DFT results

When a free-standing (001) film of 6 cation layers cut from polar orthorhombic (Pca21) HfO2 (polar axis c, with 2 × (O replaced by NH) on each face per 26 Å² cell, faces named by its polarization as cut) is calculated with r2SCAN+rVV10 (remark: not checked against measurements; the film left that phase as it relaxed, and what it became depends on the search), the mean bond distance from N to its 4 nearest-neighbor cations at the surface the polarization points toward is 2.16 Å, the average q_Bader of N bound to 4 cations (P+ face) is -1.71 e, the average bond length of NH2 coordinated to 2 cations on the positively polarized surface is 2.33 Å, the ⟨q_Bader⟩ for NH2 coordinated by 2 cations on the positive polar face is -0.65 e, the mean bond distance from O to its 2 nearest-neighbor cations at the surface the polarization points toward is 2.03 Å and the average q_Bader of O bound to 2 cations (P+ face) is -1.32 e.